DFT results

AuSbTe [P3m1, no. 156]
functional: HSE06
computed band gap with spin-orbit coupling: 0.00 eV

Ca₃Ga₂Sb₄ [Pnnm, no. 58]
functional: r2SCAN+rVV10
computed band gap with spin-orbit coupling: 0.00 eV

LiIrSn₄ [I4/mcm, no. 140]
functional: r2SCAN
computed band gap with spin-orbit coupling: 0.00 eV

Ta2Ni9Cu [P4/mmm]
functional: r2SCAN
computed band gap with spin-orbit coupling: 0.00 eV

Bi3Te2Se [P-3m1]
functional: r2SCAN+rVV10
computed band gap with spin-orbit coupling: 0.00 eV

Chevrel-phase UMo₆S₈
functional: r2SCAN
computed band gap with spin-orbit coupling: 0.00 eV

Sr₂GaSnS₅ [Cmc2₁, no. 36]
functional: HSE06
computed band gap with spin-orbit coupling: 0.00 eV

SrAg₄Sb₂ [R-3m, no. 166]
functional: HSE06
computed band gap with spin-orbit coupling: 0.00 eV